Within HSE06 on r2SCAN geometries, a Zn atom (neighbours O at 1.90, 1.97 and 2.03 Å; H at 1.71 Å; nearest metal Ga at 2.93 Å; 1.71 Å from the defect) at an O vacancy holding two H (charge 0; as two H on metals; the missing O was bonded to 2 In, 1 Ga and 1 Zn; nearest metals In at 2.1 Å, Zn at 2.2 Å, Ga at 2.3 Å, In at 2.6 Å and Zn at 3.0 Å) in amorphous InGaZnO₄ (a-InGaZnO₄) (remark: such values missed their lab check; a learned potential made the glass) is found to have a C_Q(⁶⁷Zn) of -22.9 MHz and a ηQ of 0.46.